Simulation summary

According to r2SCAN meta-GGA, silver substituting for aluminum (AgAl) in zinc-blende aluminium phosphide (space group F-43m) (remark: this charge state isn't settled) has a Bader charge of the Ag atom (defect charge 0) of 0.18 e.